First-principles data

## C on Hf's site near the interface of amorphous HfO2 on amorphous SiO2, 0.1 Å into the amorphous SiO2 from interface 2, at a site bonded to 7 O
HSE06 results
remark: one site in one model; a metastable level; includes a wider rearrangement of the stack; not converged with the cell's size; this method missed its lab check; includes rebonding
E − E_V of amorphous HfO2 for the vertical -3 → -2 transition: 2.67 eV
relaxation energy after the vertical transition from charge -3 to -2: 2.62 eV
mass-weighted displacement ΔQ between charge states -2 and -3: 30.5 amu^½ Å